We ran HSE06 on r2SCAN geometries on an O atom (bonded to 1 In, 2 Ga and 1 Zn; 3.46 Å from the defect) at interstitial H (charge +1; as a hydroxyl; nearest metals Ga at 2.6 Å, In at 2.6 Å, Zn at 2.6 Å, Zn at 2.9 Å and Ga at 3.2 Å) in InGaZnO4 in the amorphous state (remark: such values missed their lab check; a learned potential made the glass; includes a lasting rearrangement of the glass; the sign means little, as η is near 1) and found that its C_Q (e²qQ/h) of ¹⁷O is -3.20 MHz.
When an O atom (bonded to 1 In, 1 Ga and 2 Zn; 3.29 Å from the defect) at an O vacancy (charge 0; the missing O was bonded to 3 In and 1 Zn; nearest metals Zn at 1.8 Å, In at 2.1 Å, In at 2.6 Å, In at 2.7 Å and Ga at 3.1 Å) in amorphous InGaZnO_x (In/Ga/Zn molar ratio 4/2/3) is calculated with LAK on r2SCAN geometries (remark: such values missed their lab check; a learned potential made the glass), the C_Q (e²qQ/h) of ¹⁷O is -3.89 MHz.
We ran DFT-r2SCAN on an O atom (bonded to 1 In and 3 Zn; 2.91 Å from the defect) at interstitial H (charge -1; as H on metal; nearest metals Zn at 1.7 Å, Zn at 1.8 Å, Zn at 2.5 Å, Zn at 2.6 Å and Zn at 3.0 Å) in amorphous In-Zn oxide (In:Zn = 1:3) (remark: such values missed their lab check; a learned potential made the glass; usually not the lowest form at this charge; includes a lasting rearrangement of the glass) and found that its C_Q (e²qQ/h) of ¹⁷O is 3.12 MHz and its EFG tensor asymmetry is 0.16.
We ran DFT-r2SCAN on an O atom (bonded to 2 In and 2 Zn at 1.98 to 2.18 Å) in amorphous InGaZnO_x (In/Ga/Zn molar ratio 3/1/2) (non-defective cell, melt-quench realization 2) (remark: such values missed their lab check; a learned potential made the glass) and found that its C_Q (e²qQ/h) of ¹⁷O is 2.52 MHz and its EFG tensor asymmetry is 0.75.